[ωB97M-V/SMD//B3LYP-D4 with no outer waters] [NbOBr(OH)2(H2O)2](aq), distorted octahedral coordination, spin singlet: Wiberg bond order of the Nb–Br bond = 0.57, Wiberg bond index (WBI) of the Nb–oxo bond = 1.89, lowest Nb–OH Wiberg bond index = 0.84, maximum niobium–hydroxide bond order (Wiberg) = 0.92, minimum Nb–water Wiberg bond order = 0.18, max Wiberg BO for Nb–aqua bonds = 0.28
[PBEsol on HSE06 geometries] rutile germanium dioxide, Y substitutional on Ge, charge 0, spin 1/2, about Cs symmetry, nucleus: O with 3 Ge at 1.87 to 1.92 Å, 2.52 Å from the atom with the most spin, mean of 2 alike: ¹⁷O hyperfine coupling (Axx + Ayy + Azz)/3 = -1.85 MHz, ¹⁷O dipolar hyperfine coupling T (A∥ = a_iso + 2T) = -7.35 MHz, ¹⁷O quadrupole coupling constant = 7.13 MHz, ∫(ρ↑ − ρ↓) dV over the atom's Voronoi cell = 0.043 electrons
[r²SCAN+rVV10] Ge(001) 2×1 surface without co-adsorbates, reaction CH3* → CH2* + H* (decomposition of an adsorbed fragment; the group's H moves to a surface Ge atom that is bonded to its site, and its C atom bonds to a surface Ge atom that is bonded to its site) at neighbouring atoms of two dimers in one row (Ge-CH3 and Ge-H), surface supercell of 2.56 nm²: H-Ge bond length of the newly formed bond in the product = 1.55 Å, C-Ge bond length of the newly formed bond in the product = 2.02 Å
[r²SCAN+rVV10] Ru/o-Hf0.5Zr0.5O2/Ru stack in short circuit ((111)-oriented Pca2_1 film, (0001)-oriented metal), N = 6 cation planes, ordered solid solution, hcp Ru coherently strained to the film, abrupt single-domain slab, P measured from cubic Fm-3m fluorite, one monolayer of W in place of the top electrode's first plane, polarized toward the top interface (remark: not checked against measurements; the film became distorted at an interface): shift of the top interface's electron barrier from the unmodified interface's = -0.78 eV
[DFT (r2SCAN)] TiSi2 (titanium disilicide) (Cmcm, No. 63), Fe substitutional on Si, most stable of the symmetry-inequivalent sites (remark: not checked against measurements): heat of solution of iron (references: bulk Fe and bulk Si) = 0.46 eV
[r²SCAN on HSE06 geometries] wurtzite gallium nitride (P6_3mc, No. 186), Ir substitutional on Ga, charge 0, spin 1, about Cs symmetry, nucleus: Ga with 4 N at 1.93 to 1.95 Å, 3.15 Å from the atom with the most spin, mean of 2 alike (remark: the isotropic part lacks core polarization; in a test radical the isotropic part was over 25% off the all-electron value): isotropic hyperfine parameter a(⁶⁹Ga) = 8.86 MHz, b(⁶⁹Ga) (axial hf term, A∥ = a + 2b) = -1.12 MHz
[r²SCAN+rVV10] molybdenum (211) surface, bare before adsorption, with 6.2 × 10¹⁴ N atoms/cm² adsorbed, cell area 0.97 nm² (remark: from a provisional projection; r2SCAN+rVV10's magnetism here may be an artefact): ICOHP_avg,before of retained Mo–Mo back bonds for surface Mo that ends up bonded to 1 added N = -2.13 eV, avg. ICOHP (Mo–Mo back bonds, intact), after modification, surface Mo bound to 1 added N = -1.86 eV
[DFT (r2SCAN)] MgZnO2 (space group 26, Pmc2₁) with an Ga concentration of 6.6×10²⁰ cm⁻³ on Zn sites (3.12% of them), ordered-alloy model, periodic arrangement of neutral dopant atoms, cell size and shape as in the undoped r2SCAN bulk (remark: not checked against measurements): difference in Fermi level depth in the conduction band (with SOC minus without, undoped host, rigid bands, equal electron count) = 0.000 eV
[harmonic transition-state theory on rev-vdW-DF2] reaction Al(CH3)3* → Al(CH3)2* + CH3* on the Al/Ir termination of IrAl(110) precovered by Cl at 7.8 per nm², A = 1.02 nm² (remark: this method missed its lab check on clean surfaces' barriers; the layer rearranges into a higher form than its reference, and a lower one may exist; only an estimate, as no saddle converged): common logarithm of the rate constant of the back reaction in s⁻¹ per site, at 300 °C and unit coverages = 9.7
[ωB97M-V/SMD//B3LYP-D4 with no outer waters] aqueous species Zr(C2H3O2)(OH)(H2O)5²⁺, dodecahedral, singlet, ligand bound by 2 carboxyl O; ligand, in any protonation state: acetate: E_HOMO = -11.310 eV, ε_LUMO (orbital may be diffuse) = 0.389 eV, Gibbs energy of solvation in a continuum solvent = -898.5 kJ mol⁻¹, dipole moment relative to the centre of mass = 6.64 D
[r²SCAN+rVV10] O-deficient, Sc-doped monoclinic ZrO2 (P21/c), 12.5% of cation sites holding Sc and 3.12% of O sites empty for charge neutrality, Zr28Sc4O62 SQS supercell, one configuration, matched to the polar phase's (001) plane at 0% biaxial strain, own lowest-energy orientation (remark: not checked against measurements): relative energy (polar Pca2_1 film = 0) = -21.7 meV per formula unit
[HSE06-D3(BJ)//r²SCAN+rVV10 with a ωB97M-V cluster correction] hydroxylated α-cristobalite SiO2(101) (single silanols, 4.9 OH/nm²), reaction O-Zr(C5H5)(NMe2)2* + H2 → O-ZrH(C5H5)(NMe2)* + HNMe2 (co-reactant's ligand exchange; following O-H* + ZrCp(NMe2)3 → O-Zr(C5H5)(NMe2)2* + HNMe2; the grafted Zr is bonded to one O of the surface), simulation cell of area 1.63 nm² (remark: not checked against measurements; other bonds change too): energy of reaction ΔEr (reactants and products both separated) = -0.58 eV, ΔE (separated reactants → adsorbed products, before desorption) = -0.21 eV
[hybrid DFT (HSE06)] rock-salt magnesium oxide, O vacancy complexed with a Ti substitutional on Mg, energetically preferred configuration in each charge state (remark: the supercell may bias an open shell's anisotropy; not checked against measurements): lower bound over defect orientations of the formation energy change per unit tensile biaxial strain in the (001) plane, charge +1, Fermi level at VBM = -72 meV/%, biaxial strain coefficient of the defect formation energy ((001) plane, tensile positive), highest value over all orientations, charge state +1, Fermi energy at the valence-band edge = -35 meV/%, rate of change of the formation energy with uniaxial-stress tensile strain along [110], q = +1, Fermi energy at the valence band edge, lowest value over orientations = -35 meV/%, formation energy change per unit tensile strain under [110] uniaxial stress, highest value over orientations, q = +1, EF at the valence band maximum = -17 meV/%
[rev-vdW-DF2//r²SCAN+rVV10] hydroxylated m-HfO2(001) with 7.6 bridging OH per nm², reaction O-H* + O-Ti(OiPr)3* → (O)2Ti(OiPr)2* + iPrOH (later ligand exchange; following O-H* + Ti(OiPr)4 → O-Ti(OiPr)3* + iPrOH; the grafted Ti is bonded to two O and one OH of the surface), simulation cell of area 1.06 nm² (remark: r2SCAN+rVV10 missed its lab check on barriers; the path ends above the lowest product, and the step's own rise may be far lower): overall activation energy (maximum energy increase from any state to any later state, including desorption) = 1.54 eV
[r²SCAN+rVV10] bare TiN(100), reaction GaMe3 → GaMe2* + Me* (dissociative adsorption), 1.16 nm² cell (remark: its electronic state is in doubt; the saddle may be that of another motion): Bader net atomic charge on the reacting Ga atom, transition state = 1.24 e, Bader net atomic charge on the reacting C atom, transition state = -0.40 e
[PBEsol ΔSCF on r²SCAN geometries] cubic diamond (carbon), Si on a lattice site complexed with Be on a lattice site, charge 0, atom: Si with 6 C at 1.80 to 2.27 Å and 1 Be at 1.95 Å, part of the defect (remark: such values missed their lab check; one k-point can split like atoms by about 0.3 eV; the frozen core may make Si's shifts 10 to 20% too large): ΔEB(Si 2p) relative to Si_C (q = 0) = 0.84 eV
[DFT (r2SCAN)] zircon-type hafnium silicate, Hf vacancy complexed with a Ti substitutional on Hf, energetically preferred configuration in each charge state (remark: not checked against measurements): P_min (q = 0), lowest principal value of the elastic dipole tensor Pij (P > 0 for expansion) = -12.1 eV, intermediate principal elastic dipole component, charge 0 (sign convention: positive = expansive) = -3.6 eV, maximum eigenvalue of the elastic dipole tensor Pij for q = 0 (positive = expansive) = 0.1 eV
[RPBE+D4] Ag diffusion along the coincidence interface of Cu(111) with two sheets of graphene, supercell with 12:13 surface unit cells, rotation angle 16.1°, in-plane strains in graphene of -1.5% and -1.5% (remark: the same calculation in r2SCAN missed its lab check; an idealized interface): energy penalty for substitutional occupancy by Ag relative to its most stable state there = 0.00 eV, substitutional silver–copper vacancy pair energy relative to the most stable silver state there = 0.98 eV
[RPBE-D3(0) on r²SCAN+rVV10 geometries] one N atom on substrate-free graphene with a hexagonal six-vacancy cluster and O_C substitutions at its 6 rim sites (remark: barely checked against measurements): E_ads at the preferred site (vs. isolated atom, > 0 if bound) = 3.09 eV
[PBEsol on r²SCAN geometries] AlOs (Pm-3m, No. 221), In diffusion via vacancies, substituting for Al, as a complex with a vacant Al site (remark: not checked against measurements; in the lowest pair an atom of Os has filled the Al vacancy and left its own site empty): impurity–vacancy binding energy (positive if attractive) = 0.63 eV
[r²SCAN with a full core hole] amorphous Ga2O3 (a-Ga2O3), O atom (neighbours Ga at 1.85 Å (which has 4 O), Ga at 1.87 Å (4 O), Ga at 1.95 Å (5 O); 3.12 Å from the defect) at an O vacancy (charge 0; the missing O was bonded to 3 Ga; nearest metals Ga at 1.6 Å, Ga at 1.7 Å, Ga at 1.8 Å, Ga at 3.2 Å and Ga at 3.4 Å) (remark: such values missed their lab check; a learned potential made the glass): O K-edge absorption onset shift relative to the same atom without the defect = -0.03 eV, centre-of-gravity shift of the O K-edge absorption spectrum with respect to the same atom in the defect-free cell = -0.06 eV
[r²SCAN+rVV10] H:Si0.5Ge0.5(100)-2×1 with both atoms of every dimer singly H-terminated, band of the rock of CH3 bonded to N (mixed with the rock of CH3 bonded to C; the lower in wavenumber of 2 such; 6 modes per cell) at the reacting site after the step Si-H* + Hf(NEtMe)4 → Si-Hf(NEtMe)3* + HNEtMe, simulation cell of 1.2 nm² (remark: one random arrangement of the alloy; the product may have lower forms): portion of the band attributable to the stated motion = 54 %
[optB86b-vdW on r²SCAN geometries] Zr (P63/mmc), Sb migration by the vacancy mechanism, on Zr's site, paired with a vacancy of Zr (remark: not checked against measurements): barrier to migration parallel to the (001) plane = 1.00 eV, upper bound on the migration barrier for three-dimensional diffusion = 1.22 eV, E_saddle,max (solute hops) − E_min (solute–vacancy pair) = 1.00 eV, impurity–vacancy binding energy (positive if attractive) = 0.21 eV
[r²SCAN molecular dynamics] bare hexagonal La2O3(0001), recoil ejection of O from the surface, PKA: outermost O with 3 O–La bonds to the surface, E_PKA = 10.56 eV, direction: outward normal, cell: 1.20 nm², temperature: 0 K, one trajectory: displacement of O along the outward surface normal after 48.08 fs = 3.56 Å, displacement of O along the outward surface normal after 57.44 fs = 4.01 Å
[transition-state theory with Eckart tunneling on r²SCAN-D4//ωB97X-D3(BJ)] gas-phase reaction MoOCl4 + SiCl(OSiH3)3 → Mo(OSi(OSiH3)3)Cl5, second reactant: a molecular model of a chloride; surface modeled: silica (remark: not checked against measurements): log10 k at 100 °C (high-pressure limit, k in cm³ molecule⁻¹ s⁻¹) = -31.6, log10 k at 200 °C (high-pressure limit, k in cm³ molecule⁻¹ s⁻¹) = -28.5, log10 k at 300 °C (high-pressure limit, k in cm³ molecule⁻¹ s⁻¹) = -26.4, log10 k at 400 °C (high-pressure limit, k in cm³ molecule⁻¹ s⁻¹) = -24.9
[HSE06-D3(BJ) on r²SCAN+rVV10 geometries] one Br atom on free-standing graphene with a divacancy whose 4 rim atoms are replaced by N and O in turn (remark: r2SCAN+rVV10 missed the one such barrier measured; bonds of the sheet break open; the atom probably desorbs more easily than it passes; partly strain, at r2SCAN+rVV10's lattice constant): energy barrier from its landing spot through the sheet to the opposite side = 3.21 eV
[r²SCAN+rVV10] NH2/NH-terminated β-Si3N4(10-10) (4.5 and 4.5 nm⁻², respectively), reaction N-H* + WF6 → N-WF5* + HF (first ligand exchange), simulation cell of area 1.32 nm² (remark: not checked against measurements; includes a rearrangement of the surface; other bonds change too): binding energy of the reactant to the surface (negative if bound) = -1.28 eV
[r²SCAN ΔSCF on r²SCAN+rVV10 geometries] clean W(110), Cl atom (in Cl3W; bonded to W, and to W of the surface; one of 2 alike) of the adsorbed product of the step WCl4* → WCl3* + Cl* (earlier: WCl5 dissociates at its bond to Cl), adsorbed at a surface density of 0.88 × 10¹⁴ per cm² (remark: not checked against measurements; the product may have lower forms): Cl 2p3/2 binding energy shift relative to Cl bonded to H in gas-phase HCl (work function of the adsorbate-free surface added) = -3.85 eV, Cl 2p3/2 BE shift, initial-state part (adsorbate-free surface WF added, reference: Cl bonded to H in gas-phase HCl) = 0.43 eV, Cl 2p3/2 BE shift due to final-state effects, referenced to Cl bound to H in HCl vapor (WF of the adsorbate-free surface added to the BE) = -4.28 eV
[DFT (r2SCAN)] amorphous In-Ga-Zn oxide (In:Ga:Zn = 1:2:1), O atom (bonded to 1 In, 2 Ga and 1 Zn; 2.91 Å from the defect) at interstitial H (charge +1; as a hydroxyl; nearest metals Ga at 2.3 Å, Ga at 2.4 Å, In at 2.8 Å, Ga at 2.9 Å and In at 3.0 Å) (remark: not checked against measurements; a learned potential made the glass; includes a lasting rearrangement of the glass; without the cell's charged background, about 0.2 eV higher per unit of positive charge; with the core hole its sign may differ): ΔEB(O 1s, initial state) with respect to the pristine-film O average = -0.28 eV, defect-induced initial-state shift in the O 1s binding energy of the same atom = -0.01 eV
[ωB97X-D3(BJ)] transition state (TS) of the gas-phase silylation Hf(N(CH3)2)4 + SiH2Cl2 → Hf(N(CH3)2)3(SiHCl2) + HN(CH3)2, step 2 of 2 on the singlet surface: hafnium–nitrogen distance for the bond that the reaction cleaves = 2.48 Å, bond order (Mayer) of the Hf–N bond broken on going from reactants to products = 0.32, hydrogen–silicon distance for the bond that the reaction cleaves = 2.50 Å, bond order (Mayer) of the H–Si bond broken on going from reactants to products = 0.11, Hf–Si separation for the bond created by the reaction = 3.53 Å, Mayer bond index of the Hf-Si bond that the reaction creates = 0.13
[rev-vdW-DF2] α-Al2O3(0001) (hydroxylated, bridging OH: 15.3 nm⁻²), band of the symmetric C-H stretch of CH3 bonded to Si (2 modes per cell) at the reacting site before the step O-H* + O-SiMe2(NMe2)* → (O)2SiMe2* + HNMe2 (earlier: SiMe2(NMe2)2 binds at O-H and loses NMe2 as HNMe2), simulation cell of 1.4 nm² (remark: such values missed their lab check in r2SCAN+rVV10): intensity-weighted mean harmonic frequency = 2927 cm-1
[harmonic transition-state theory on optB88-vdW//rev-vdW-DF2] reaction NiCp(NO)* → Ni(cyclo[CCHCHCHCH])(NO)* + H* on Al/Ni-terminated NiAl(110) precovered with 22.4 Ni per nm², A = 0.94 nm² (remark: the same calculation in rev-vdW-DF2 missed its lab check on clean surfaces' barriers; the surface itself rearranges; the layer rearranges into a higher form than its reference, and a lower one may exist; may be too fast, as any rise to the separated fragments isn't counted): log10 of the fraction of gas-phase collisions with the surface that lead to reaction at 300 °C = 0.0